Pa2SnO2 (#139) by r²SCAN -> ΔHf -2.43 eV atom⁻¹
In3ClF2 (P213) by r²SCAN -> ΔHf -1.50 eV atom⁻¹